Computed values

We ran optB88-vdW//rev-vdW-DF2 on the SiHF3* → SiF3* + H* step on ZrSi2(021) with Si termination and axes c < a < b (remark: the same calculation in rev-vdW-DF2 missed its lab check) and found that its forward activation barrier from the adsorbed reactant is 0.29 eV and its E_TS relative to the gas-phase reactant is 0.01 eV. When Sb_6 on β-Si3N4(10-10) (4.5 NH2 nm⁻² and 4.5 NH nm⁻²) (most stable configuration found, no reaction with the surface) is calculated with r2SCAN+rVV10 (remark: this method missed its lab check), the binding energy per atom relative to isolated adatoms (positive = bound) is 1.96 eV, the detachment energy of one atom to an isolated adatom is 2.42 eV, the average binding energy per atom of the supported cluster, free-atom reference (positive = bound) is 2.37 eV, the reaction energy for dissociation into adsorbed fragments of 4 and 2 atoms is 0.85 eV and the reaction energy for dissociation into adsorbed fragments of 3 and 3 atoms is 1.39 eV. When P substituting for Si at the tetragonal MoSi2(110)/Ta-terminated WC-type TaN(0001) coincidence interface (solute coverage 1 atom per 0.71 nm², 4:9 coincidence cell, 0.1° rotation, TaN strained 2.8% and 2.5%) is calculated with r2SCAN (remark: this method missed its lab check; an idealized interface, with no sites tried inside the TaN; the host has moments that may be an artifact; the conductor would break within itself first), the ΔW_sep per solute atom (Rice-Wang), solute on the MoSi2 fracture surface, negative for embrittlement is 0.06 eV and the change in work of separation per unit area, solute on the MoSi2 fracture surface is 0.01 J/m2. When an O atom (bonded to 2 Hf at 1.91 to 1.95 Å with an angle of 141°; 5.1 Å from the defect's centre; 1.0 Å into the monoclinic HfO2 from the interface) at interstitial H (charge -1; 4.2 Å into the monoclinic HfO2 from the interface) in a stack of m-HfO2(001)/a-SiO2 heterostructure is calculated with r2SCAN ΔSCF on HSE06 geometries (remark: atoms' shifts narrowly missed their lab check; one small model of the interface), the O 1s binding energy shift with respect to the same atom without the defect is -0.27 eV. When Ge-substituted AlP (F-43m, 1.56% Ge occupancy on the Al site, 3.8×10²⁰ cm⁻³) (neutral dopants on a regular lattice, r2SCAN cell of the dopant-free crystal, SOC off) is calculated with TASK on r2SCAN geometries (remark: not checked against measurements; dopant states pin the Fermi level, so the carrier count is an estimate), the Fermi energy measured from the bottom of the conduction band is 0.092 eV. We ran harmonic transition-state theory on RPBE//rev-vdW-DF2 on the reaction SiI3* → SiI2* + I* on Mo/Si-terminated tetragonal MoSi2(110) and found that its log10 of the rate constant of the forward reaction in s⁻¹ at 200 °C is 7.7, its log10 of the rate constant of the forward reaction in s⁻¹ at 300 °C is 8.6, its log10 of the rate constant of the forward reaction in s⁻¹ at 400 °C is 9.3 and its log10 of the reverse rate coefficient in s⁻¹ per surface site at 300 °C, for unit coverages of the reacting species is 7.6. We ran LDA on Y+V co-substituted HfO2 with the tetragonal P42/nmc structure (cation-site fractions: 6.25% Y, 6.25% V) (0 GPa, Hf28Y2V2O64 quasirandom supercell, single configuration) (remark: the same calculation in r2SCAN+rVV10 missed its lab check; the tetragonal cell is distorted, and is tetragonal only on average) and found that its energy difference from the polar Pca2_1 phase, E − E(Pca2_1) is -10.8 meV per formula unit. We ran HSE06 on calcium replacing aluminum in cubic ordered Ga0.75Al0.25P (space group No. 215) (chemically ordered alloy, elemental reservoirs (Δμ_i = 0 for all species)) (remark: not checked against measurements) and found that its defect formation enthalpy with the Fermi energy at midgap is 1.36 eV, its q minimizing the formation energy E_f(q) at E_F = E_g/2 above the VBM is -1 e and its ΔE_f(q = -1) with the Fermi energy at the VBM is 2.51 eV. We ran optB88-vdW//rev-vdW-DF2 on the reaction Rh(CH2CHCHCH2)(Cp)* + H* → Rh(CH2CHCHCH2)* + CpH* on Rh(100) (remark: the same calculation in rev-vdW-DF2 missed its lab check; an adsorbate's ring lies on the surface, and has nearly left its metal; the saddle is only one stage's, and another may be higher; DFT didn't follow the whole path) and found that its energy barrier measured from the isolated adsorbed reactants is 0.86 eV. When a single Mn adatom on Ag(111) under 1.5% of biaxial compression is calculated with r2SCAN+rVV10, the minimum adatom–Ag distance at the TS of the lowest-barrier hop is 2.61 angstrom, the perpendicular height at the transition state for the most favourable hop, referenced to the clean surface's highest atom is 2.05 angstrom, the QTAIM (Bader) charge at the saddle point of the lowest-barrier hop is 0.56 e and the magnitude of the adatom's Hirshfeld magnetic moment (spin only) at the easiest hop's transition state is 5.07 μ_B. We ran harmonic transition-state theory on rev-vdW-DF2 on the reaction Ni(tmeda)(CH3)Cl* + H* → Ni(tmeda)Cl* + CH4* on Al-terminated Ni2Al3(10-11) (tmeda: tetramethylethylenediamine) (remark: this method missed its lab check on barriers; a bond is so stretched that an adsorbate may be little more than its pieces; the barrier may be far too high, as the path may not begin at the reactant's lowest pose; only an estimate, as no saddle converged; further bonds break past the saddle) and found that its log10 of the site-normalized forward rate constant in s⁻¹ at unit coverages, 200 °C is -13.6, its log10 of the site-normalized forward rate constant in s⁻¹ at unit coverages, 300 °C is -8.8 and its log10 of the site-normalized forward rate constant in s⁻¹ at unit coverages, 400 °C is -5.4. We ran LAK ΔSCF on r2SCAN geometries on an O atom (neighbours Zn at 1.96 Å (which has 4 O), In at 2.13 Å (5 O), In at 2.16 Å (4 O), In at 2.24 Å (5 O); 2.76 Å from the defect) at an O vacancy holding one H (charge +1; as H on metal; the missing O was bonded to 3 In; nearest metals In at 2.1 Å, In at 2.2 Å, In at 2.2 Å, In at 3.0 Å and In at 3.5 Å) in amorphous multicomponent oxide with In, Ga and Zn cations in a mole ratio of 4:1:1 (remark: not checked against measurements; a learned potential made the glass; without the cell's charged background, about 0.2 eV higher per unit of positive charge) and found that its O 1s core-level shift (CLS) from the mean O binding energy in the pristine film is 0.99 eV. When a pair made of the nitrogen interstitial and nitrogen replacing carbon in 4H-carborundum (space group No. 186) (at the k site of C, total magnetic moment 0 μ_B for q = +2 and 1 μ_B for q = +1) is calculated with r2SCAN (remark: the pair isn't bound at some charges; such values missed their lab check), the PL band width W(0 K) for electron capture by the +2 state is 0.45 eV. When orthorhombic antipolar HfO2 (space group No. 61, Pbca) containing scandium on 6.25% of its cation sites and charge-balancing oxygen vacancies on 1.56% of its O sites (epitaxially strained to the (111) plane of the polar phase at 0% biaxial strain, in its own lowest-energy orientation, single Hf30Sc2O63 SQS) is calculated with HSE06 on r2SCAN+rVV10 geometries (remark: not checked against measurements), the computed E_gap (counting any defect levels) is 5.1 eV. We ran HSE06 ΔSCF on r2SCAN geometries on Cl on S's site next to Nb on W's site in 2H-WS2 (space group P63/mmc) (2H polytype, at the measured lattice, charge 0, atom: Nb with 5 S at 2.43 to 2.44 Å and 1 Cl at 2.50 Å, part of the defect) (remark: such values missed their lab check, which had only other elements) and found that its ΔE_B(Nb 3d) relative to Nb_W (q = -1) is 0.72 eV. When a single Mo adatom at an A step (with a square microfacet) of Zr(0001) is calculated with transition-state theory on PBEsol (remark: the same calculation in r2SCAN+rVV10 missed its lab check on barriers; the prefactor is assumed, and may be tenfold off; only a scale, as the barrier is under 3 kT), the hop frequency per pathway for crossing the descending step at 25 °C is 2.3e+11 s⁻¹, the hop frequency per pathway for crossing the descending step at 100 °C is 4e+11 s⁻¹, the hop frequency per pathway for crossing the descending step at 250 °C is 7.7e+11 s⁻¹ and the hop frequency per pathway for crossing the descending step at 400 °C is 1.1e+12 s⁻¹.